1. ZrVTe8 in P422, +1% uniaxial strain along [110]: PBEsol density of states within about 0.2 eV of the Fermi level 0.391 states/eV per atom, spin polarisation near the Fermi level 17.62 %, largest spin moment on one atom 0.609 μB, energy relative to the unstrained cell 0.721 meV/atom, uniaxial stress, positive in tension 0.700 GPa
2. CdTiO2Te in No. 123: PBEsol density of states within about 0.2 eV of the Fermi level 0.225 states/eV per atom
3. FePtPdNi in No. 47, -2.4% (001) biaxial strain: PBE density of states within about 0.2 eV of the Fermi level 0.850 states/eV per atom, mean Fermi velocity 3.014 10⁵ m/s, spin polarisation near the Fermi level -60.70 %, largest spin moment on one atom 3.146 μB, energy relative to the unstrained cell 14.10 meV/atom, mean in-plane stress, positive in tension -7.075 GPa
4. Na3SbAs2Cl2 in No. 42, under an applied pressure of 3 GPa: LDA density of states within about 0.2 eV of the Fermi level 0.348 states/eV per atom
5. Ta2NbGe6 in No. 21: LDA density of states within about 0.2 eV of the Fermi level 0.379 states/eV per atom
6. Ni3AgAl4 in Cmmm: PBEsol density of states within about 0.2 eV of the Fermi level 0.326 states/eV per atom
7. Au3Sn in No. 225: r²SCAN density of states within about 0.2 eV of the Fermi level 0.199 states/eV per atom
8. Mg2CuTi in No. 123, under an applied pressure of 16 GPa: PBE density of states within about 0.2 eV of the Fermi level 0.885 states/eV per atom, mean Fermi velocity 3.340 10⁵ m/s
9. ZrTiS4 in No. 166: optB88-vdW density of states within about 0.2 eV of the Fermi level 0.428 states/eV per atom
10. TaWCN in No. 31: LDA density of states within about 0.2 eV of the Fermi level 0.099 states/eV per atom
11. rock-salt ZrC in Fm-3m, +1.6% biaxial strain in the (110) plane: rSCAN density of states within about 0.2 eV of the Fermi level 0.136 states/eV per atom
12. CrFeAs2 in P-3m1, +1.5% biaxial strain in the (0001) plane: r²SCAN density of states within about 0.2 eV of the Fermi level 0.972 states/eV per atom, mean Fermi velocity 2.850 10⁵ m/s, spin polarisation near the Fermi level -43.90 %, largest spin moment on one atom 3.057 μB